Compound  Space group  Case  measured  Theory  Remark  Result
CuCrO4  Cmcm  +1.6% uniaxial strain along [100], other dimensions held  -  PET-OMat-S (machine-learned potential)  -  energy relative to the unstrained cell 1.444 meV/atom; uniaxial stress, positive in tension 2.298 GPa
CsHgN3O6  No. 146  -1.5% isotropic strain within the (0001) plane  -  DFT-HSE06  doubtful  hole mass (harmonic mean over directions) 1.229 m_e
Sr3Zn4Si2  C2/m  -  -  DFT-PBEsol  -  density of states within about 0.2 eV of the Fermi level 0.454 states/eV per atom
Nb2C  No. 58  -  -  DFT-PBEsol  -  volume 14 Å³/atom
SnTa2Se4  No. 12  -  -  BEEF-vdW  doubtful: it includes the strain energy of another functional's geometry  formation energy -0.6 eV/atom
RbIBr2  R-3m  -1.2% uniaxial strain along [0001]  -  DFT-r2SCAN  -  calculated smallest direct gap 2.508 eV
Hf2CN4  No. 164  +3% isotropic strain within the (0001) plane  -  DFT-PBEsol  doubtful  hole mass (harmonic mean over directions) 1.446 m_e
Cu2PbS2Te  No. 44  -  -  DFT-PBEsol  -  density 6.369 g/cm³; mean distance to the nearest neighbour 2.380 Å; lattice constant a 3.898 Å; lattice constant b 13.45 Å; lattice constant c 5.233 Å; mean distance from the Pb site to its 2 nearest neighbours 2.819 Å
Sc3Ga3WO12  R3  -  -  DFT-r2SCAN  -  hole mass (harmonic mean over directions) 2.778 m_e
MgAu2SnS4  I-42m  -  -  DFT-r2SCAN  -  density 5.898 g/cm³; mean distance to the nearest neighbour 2.457 Å; lattice constant a 5.712 Å; lattice constant c 11.48 Å; mean distance from the Au site to its 4 nearest neighbours 2.501 Å
Ti4TaCrGe4  No. 156  -  -  GAM  doubtful: it includes the strain energy of another functional's geometry  formation energy 0.5 eV/atom
Ge4Se3Te  Pm  -  -  rev-vdW-DF2  -  electron effective mass 0.23 m_e
NCl  No. 225  -  -  DFT-HSE06  -  calculated band gap 0.0 eV
In3GaP4  No. 38  +1.5% isotropic strain within the (001) plane  -  GLLB-SC  -  electron effective mass 0.09 m_e
NbV5  Cmmm  -  -  PET-OMAD-S (machine-learned potential)  -  shear modulus (Hill average) 14.02 GPa; Young's modulus (Hill average) 40.87 GPa; Poisson's ratio (Hill average) 0.457; longitudinal speed of sound in a polycrystal 5.043 km/s; transverse speed of sound in a polycrystal 1.415 km/s; elastic Debye temperature 200.6 K
Mo3Se4  No. 166  -  Mo3Se4 (Chevrel phase, R-3): band gap 0 eV (a metal, no gap)  r2SCAN+rVV10  not the ground state  calculated band gap 0.0 eV